Within LAK on r²SCAN geometries, an O atom (bonded to 2 In and 1 Ga; 3.11 Å from the defect) at an O vacancy holding one H (charge +1; as H on metal; the missing O was bonded to 2 In, 1 Ga and 1 Zn; nearest metals Ga at 1.8 Å, In at 2.2 Å, In at 2.3 Å, Zn at 2.4 Å and In at 3.6 Å) in amorphous InGaZnO₄ generated with a cooling rate of 270 K/ps (remark: such values missed their lab check; a learned potential made the glass) is found to have an oxygen-17 quadrupolar coupling C_Q of 3.88 MHz. Within r²SCAN on r²SCAN+rVV10 geometries, an N atom (bonded to C and N, and to Hf of the surface) of intact adsorbed 1,2,4-triazole on amorphous HfO2 with 6.7 OH per nm² (coverage 0.84 per nm²) (remark: one small patch, and a learned potential made the glass) is found to have a ground-state partial charge on N from Bader analysis of -0.79 e, a N Bader charge (core-hole state, incl. hole charge) of -0.79 e and an adsorbate's uptake of Bader electrons in response to core ionisation (overstates the charge transfer) of 0.16. Within harmonic transition-state theory on r²SCAN+rVV10//rev-vdW-DF2, the reaction CHOH* → COH* + H* on Si-terminated TaSi2(10-12) (remark: the same calculation in rev-vdW-DF2 missed its lab check on barriers; the surface itself rearranges) is found to have a base-10 logarithm of the forward reaction rate constant in s⁻¹ at 200 °C of 6.3, a base-10 logarithm of the forward reaction rate constant in s⁻¹ at 300 °C of 7.6, a base-10 logarithm of the forward reaction rate constant in s⁻¹ at 400 °C of 8.5 and a log10 of the backward rate constant in site⁻¹ s⁻¹ at 300 °C and unit coverages of 6.3. The reaction Ru(tmm)(CO)3 → Ru(tmm)(CO)2* + CO (Ru(tmm)(CO)3 = tricarbonyl(trimethylenemethane)ruthenium) at a full inhibitor layer of acetic acid (bound by AcOH + OH* → C2H3O2* + H2O; 5.7 per nm²) on wurtzite-structure (B4) CoO(0001) with 5.7 bridging OH per nm², standing in for the native oxide of cobalt (A = 1.40 nm² per cell) was studied in optB88-vdW//r²SCAN+rVV10 (remark: not checked against measurements; from a constrained structure, not a true saddle; this method nearly closes the oxide's gap), where its E_TS relative to the separated reactants equals 4.72 eV, its activation energy from the adsorbed state equals 5.28 eV and its inhibitor-induced shift in transition-state energy (inhibited minus uninhibited surface, each at its best site) equals 4.09 eV.